DFT results

r2SCAN + SOC + Boltzmann transport with a constant relaxation time gives SrPd2Bi2 (P21/m) (r2SCAN structure, axes b < a < c) (remark: the same calculation in r2SCAN missed its lab check on Hall coefficients for a constant mean free path; without dispersion, so weakly bound layers or chains may lie too far apart; a component's sign depends on the scattering that is assumed; so anisotropic that a polycrystal's value can lie far from the mean) an ordinary RH at 295 K (low-field limit, directional average, negative if electron-like) of 5.31 ×10⁻¹⁰ m³/C. PBEsol + Boltzmann transport with a constant mean free path predicts that BaAg₅ (P6/mmm, #191) (at the r2SCAN equilibrium geometry) (remark: the same calculation in r2SCAN missed its lab check; a component's sign depends on the scattering that is assumed; so anisotropic that a polycrystal's value can lie far from the mean) has an ordinary RH at 295 K (H ∥ a, low-field limit, negative if electron-like) of -1.74 ×10⁻¹⁰ m³/C, a low-field ordinary RH (295 K, H ∥ c) of -5.55 ×10⁻¹⁰ m³/C and an ordinary RH at 295 K (low-field limit, directional average, negative if electron-like) of -3.01 ×10⁻¹⁰ m³/C. HSE06 + Boltzmann transport with a constant relaxation time predicts that Pd₂PbBi (Cm, #8) (crystal structure from r2SCAN, cell edges c, a, b in order of increasing length) (remark: the same calculation in r2SCAN missed its lab check on Hall coefficients for a constant mean free path; the mean Hall coefficient's sign depends on the scattering that is assumed) has an ordinary RH at 295 K (low-field limit, directional average, negative if electron-like) of -0.757 ×10⁻¹⁰ m³/C. PBEsol + Boltzmann transport with a constant mean free path gives LaRh₃Si₂ (Imma, #74) (crystal structure from r2SCAN, cell edges c, a, b in order of increasing length) (remark: the same calculation in r2SCAN missed its lab check; so anisotropic that a polycrystal's value can lie far from the mean) an ordinary RH at 295 K (H ∥ a, low-field limit, negative if electron-like) of 7.95 ×10⁻¹⁰ m³/C, a normal Hall coefficient at 295 K (low field along b, negative for n-type conduction) of 27.8 ×10⁻¹⁰ m³/C, a low-field ordinary RH (295 K, H ∥ c) of 25.1 ×10⁻¹⁰ m³/C and an ordinary RH at 295 K (low-field limit, directional average, negative if electron-like) of 20.3 ×10⁻¹⁰ m³/C. r2SCAN + SOC + Boltzmann transport with a constant mean free path predicts that LaNiZn (P6̄2m, #189) (at the r2SCAN equilibrium geometry) (remark: the same calculation in r2SCAN missed its lab check) has an ordinary RH at 295 K (H ∥ a, low-field limit, negative if electron-like) of -1.60 ×10⁻¹⁰ m³/C, a low-field ordinary RH (295 K, H ∥ c) of 2.78 ×10⁻¹⁰ m³/C and an ordinary RH at 295 K (low-field limit, directional average, negative if electron-like) of -0.144 ×10⁻¹⁰ m³/C. HSE06 + Boltzmann transport with a constant relaxation time predicts that ZrCu2Cd (Fm-3m) (r2SCAN structure) (remark: the same calculation in r2SCAN missed its lab check on Hall coefficients for a constant mean free path) has an ordinary low-field Hall coefficient RH at 295 K (negative for electrons) of 1.18 ×10⁻¹⁰ m³/C. r2SCAN + Boltzmann transport with a constant relaxation time gives CaCuBi (P63/mmc) (r2SCAN structure) (remark: this method missed its lab check on Hall coefficients for a constant mean free path; without dispersion, so weakly bound layers or chains may lie too far apart; its Fermi surface is small, so slight doping could change this greatly; it has a gap, or nearly one, in some functional, so may be no metal; the mean Hall coefficient's sign depends on the scattering that is assumed; so anisotropic that a polycrystal's value can lie far from the mean) an ordinary RH at 295 K (H ∥ a, low-field limit, negative if electron-like) of 814 ×10⁻¹⁰ m³/C, a low-field ordinary RH (295 K, H ∥ c) of 2700 ×10⁻¹⁰ m³/C and an ordinary RH at 295 K (low-field limit, directional average, negative if electron-like) of 1440 ×10⁻¹⁰ m³/C. r2SCAN + Boltzmann transport with electron-phonon scattering predicts that Pt₂Ga₃ (P3̄m1, #164) (remark: this method missed its lab check on Hall coefficients for a constant mean free path) has an ordinary RH at 295 K (H ∥ a, low-field limit, negative if electron-like) of 5.61 ×10⁻¹⁰ m³/C, a low-field ordinary RH (295 K, H ∥ c) of 4.89 ×10⁻¹⁰ m³/C, an ordinary RH at 295 K (low-field limit, directional average, negative if electron-like) of 5.37 ×10⁻¹⁰ m³/C and a lattice-scattering-limited Hall mobility at 295 K based on averages over directions of 24 cm²/(V s). r2SCAN + SOC + Boltzmann transport with a constant relaxation time predicts that ScOsGe (P6̄2m, #189) (at the r2SCAN equilibrium geometry) (remark: the same calculation in r2SCAN missed its lab check on Hall coefficients for a constant mean free path; a component's sign depends on the scattering that is assumed; may not be converged; so anisotropic that a polycrystal's value can lie far from the mean; numerically unsure, as it hardly conducts in one direction) has an ordinary RH at 295 K (H ∥ a, low-field limit, negative if electron-like) of 9.26 ×10⁻¹⁰ m³/C, a low-field ordinary RH (295 K, H ∥ c) of 60.5 ×10⁻¹⁰ m³/C and an ordinary RH at 295 K (low-field limit, directional average, negative if electron-like) of 26.3 ×10⁻¹⁰ m³/C. r2SCAN + Boltzmann transport with a constant mean free path gives PtAg₃ (Pm3̄m, #221) (at the r2SCAN equilibrium geometry) (remark: this method missed its lab check; the bands' parts of the mean Hall coefficient nearly cancel, so unequal scattering could change even its sign) an ordinary low-field Hall coefficient RH at 295 K (negative for electrons) of -0.625 ×10⁻¹⁰ m³/C. r2SCAN + Boltzmann transport with a constant mean free path gives ZrPtAl (P6̄2c, #190) (at the r2SCAN equilibrium geometry) (remark: this method missed its lab check; so anisotropic that a polycrystal's value can lie far from the mean) an ordinary RH at 295 K (H ∥ a, low-field limit, negative if electron-like) of 5.23 ×10⁻¹⁰ m³/C, a low-field ordinary RH (295 K, H ∥ c) of 9.67 ×10⁻¹⁰ m³/C and an ordinary RH at 295 K (low-field limit, directional average, negative if electron-like) of 6.71 ×10⁻¹⁰ m³/C. PBEsol + Boltzmann transport with a constant mean free path gives Hf2NiP (P21/m) (r2SCAN structure, axes b < a < c) (remark: the same calculation in r2SCAN missed its lab check; a component's sign depends on the scattering that is assumed; so anisotropic that a polycrystal's value can lie far from the mean) an ordinary RH at 295 K (low-field limit, directional average, negative if electron-like) of 0.883 ×10⁻¹⁰ m³/C.